* TaNbSe8 in P422, -1.5% biaxial strain in the (001) plane: PET-OMAD-S (machine-learned potential) strain energy 4.186 meV/atom, half-trace of the in-plane stress tensor (compression negative) -2.117 GPa